Simulation summary

1. MoSi₂N₄ (P6₃/mmc): HSE06 calculated Eg 2.24 eV; vs lab value: MoSi2N4 (P-6m2): band gap 1.94 eV (film, 2D layer grown by CVD)
2. CdSb₂O₄ (P2₁/m): r2SCAN+D4 theoretical density 6.18 g/cc, ΔE vs. competing phases 15 meV atom⁻¹